Calculated properties

compound; space group; functional; result; experimental value
potassium calcium fluoride (KCaF3); Pnma, orthorhombic; vdW-DF3-opt2; "calculated density 2.74 g/cm3; formation energy with respect to competing phases -1 meV per atom"; KCaF3 (Pnma): density = 2.67 g/cm³ (single crystal, laser host, lightly Yb-doped)
KZnP; P-6m2, hexagonal; r2SCAN+rVV10; "calculated density 3.14 g/cm3; formation energy with respect to competing phases 8 meV per atom; atomization energy per atom 2.62 eV/atom"; -
Pb3Br2Cl4; P212121, orthorhombic; r2SCAN+rVV10; "calculated density 6.37 g/cm3; formation energy with respect to competing phases 3 meV per atom; atomization energy per atom 3.28 eV/atom"; -
francium hydride (FrH); Fm-3m, cubic; r2SCAN+rVV10; "calculated density 5.66 g/cm3; formation energy with respect to competing phases -63 meV per atom"; -
CrB-type scandium monosilicide; -; r2SCAN; "calculated density 3.35 g/cm3; atomization energy per atom 5.22 eV/atom; electronic density of states at the Fermi level N(EF) 0.486 per eV per atom"; density = 3.36 g/cm³ (CrB type)
LaNiF6; P-1, triclinic; r2SCAN+U; "calculated density 5.55 g/cm3; formation energy with respect to competing phases 31 meV per atom"; -
Al3PS3; Pm; r2SCAN; "calculated density 2.31 g/cm3; formation energy with respect to competing phases 21 meV per atom; atomization energy per atom 4.37 eV/atom"; -
ZrCuGa; P-6m2, hexagonal; r2SCAN; "calculated density 7.57 g/cm3; formation energy with respect to competing phases 13 meV per atom; atomization energy per atom 4.64 eV/atom; electronic density of states at the Fermi level N(EF) 0.50 per eV per atom"; -